Simulation summary

crystal  symmetry  case  functional  remark  result
pyrochlore Hf$_{2}$La$_{2}$O$_{7}$  Fd$\bar{3}$m  Cl atom occupying an O lattice site (Cl$_\text{O}$), Wyckoff position 48f (0.42, 0.12, 0.12)  r2SCAN with HSE06 band edges  -  unpaired electrons (charge +1) 0.00; unpaired electrons (charge 0) 1
LuNbO4  P2/c  Zr on Lu's site  r2SCAN with HSE06 band edges  further charges may be stable  unpaired electrons (charge +1) 0.00; unpaired electrons (charge 0) 1
La2TiO5  Pnma  La vacancy, site 4c at 0.14 0.25 0.56  r2SCAN with HSE06 band edges  further charges may be stable  unpaired electrons (charge +3) 2; unpaired electrons (charge +2) 1; unpaired electrons (charge 0) 1; unpaired electrons (charge -1) 0.00; unpaired electrons (charge -3) 0.00
cubic O$_{3}$Y$_{2}$  Ia$\bar{3}$  Sn atom occupying an Y lattice site (Sn$_\text{Y}$), 8a position with (x, y, z) = (0, 0, 0)  r2SCAN with HSE06 band edges  -  unpaired electrons (charge +1) 0.00; unpaired electrons (charge -1) 0.00; unpaired electrons (charge -2) 1; unpaired electrons (charge -3) 0.00
MgCdTe2  I-42d  interstitial Cd  r2SCAN+rVV10 with HSE06 band edges  further charges may be stable  unpaired electrons (charge +2) 0.00; unpaired electrons (charge +1) 1; unpaired electrons (charge 0) 0.00
AgInW2O8  P2/c  Nb on W's site  r2SCAN with HSE06 band edges  further charges may be stable  unpaired electrons (charge 0) 1; unpaired electrons (charge -1) 0.00
HfNa$_{2}$O$_{7}$Si$_{2}$  P$\bar{1}$  Al atom occupying a Si lattice site (Al$_\text{Si}$), 2i Wyckoff site with reduced coordinates (0.27, 0.85, 0.85)  r2SCAN with HSE06 band edges  -  unpaired electrons (charge +2) 1; unpaired electrons (charge +1) 0.00; unpaired electrons (charge 0) 1; unpaired electrons (charge -1) 0.00
O$_{6}$P$_{2}$Pd  C2/c  Pd vacancy (V$_\text{Pd}$)  r2SCAN with HSE06 band edges  The perfect crystal gains by a distortion that a defect or a carrier set off in another calculation, so it is probably unstable at 0 K, and these numbers are for the undistorted form  unpaired electrons (charge 0) 0.00; unpaired electrons (charge -1) 1; unpaired electrons (charge -2) 0.00
O$_{9}$Sc$_{2}$Se$_{3}$  P6$_{3}$/m  C atom occupying an O lattice site (C$_\text{O}$), 12i Wyckoff site with reduced coordinates (0.17, 0.75, 0.58)  r2SCAN with HSE06 band edges  further charges may be stable  unpaired electrons (charge +4) 0.00; unpaired electrons (charge +2) 0.00; unpaired electrons (charge +1) 1; unpaired electrons (charge 0) 0.00; unpaired electrons (charge -1) 1; unpaired electrons (charge -2) 0.00
CN$_{2}$OSr$_{2}$  R$\bar{3}$m  Si atom occupying a N lattice site (Si$_\text{N}$)  r2SCAN with HSE06 band edges  -  unpaired electrons (charge +3) 0.00; unpaired electrons (charge 0) 1; unpaired electrons (charge -1) 0.00
O$_{7}$PbTi$_{3}$  P2$_{1}$/m  Pb vacancy (V$_\text{Pb}$)  r2SCAN with HSE06 band edges  -  unpaired electrons (charge -1) 1; unpaired electrons (charge -2) 0.00
Al$_{17}$N$_{3}$O$_{21}$  P1  C atom occupying a N lattice site (C$_\text{N}$), 1a position with (x, y, z) = (0.48, 0.24, 0.51)  r2SCAN with HSE06 band edges  -  unpaired electrons (charge +3) 0.00; unpaired electrons (charge +2) 1; unpaired electrons (charge +1) 0.00; unpaired electrons (charge 0) 1; unpaired electrons (charge -1) 0.00
O$_{3}$ScY  Ibca  Zr atom occupying an Y lattice site (Zr$_\text{Y}$), 8e site (0, 0.25, 0.04)  r2SCAN with HSE06 band edges  -  unpaired electrons (charge +1) 0.00; unpaired electrons (charge 0) 1; unpaired electrons (charge -1) 0.00; unpaired electrons (charge -2) 1; unpaired electrons (charge -3) 0.00
RuPS  P21/c  P vacancy  r2SCAN with HSE06 band edges  further charges may be stable  unpaired electrons (charge 0) 1; unpaired electrons (charge -1) 0.00
AlGaP$_{2}$  P$\bar{4}$m2  antisite P on the Al sublattice (P$_\text{Al}$)  r2SCAN with HSE06 band edges  -  unpaired electrons (charge +2) 0.00; unpaired electrons (charge +1) 1; unpaired electrons (charge 0) 0.00; unpaired electrons (charge -1) 1
monoclinic Bi(HSeO3)(SeO3)  Cc  substitutional magnesium on the bismuth site (Mg_Bi)  r2SCAN+rVV10 with HSE06 band edges  further charges may be stable  unpaired electrons (charge 0) 1; unpaired electrons (charge -1) 0.00